{"formula": "zinc-blende gallium(III) phosphide", "case": "copper substitutional on gallium, charge -1, spin 1/2, about C1 symmetry, nucleus: P with 1 Cu at 2.30 Å and 3 Ga at 2.34 to 2.36 Å, 2.3 Å from the atom with the most spin", "xc": "HSE", "remark": "the isotropic part lacks core polarization", "eigenvalue of A(³¹P) closest to zero [MHz]": 175, "middle principal phosphorus-31 HFC value by magnitude [MHz]": 177, "³¹P A-tensor principal component of greatest magnitude [MHz]": 425}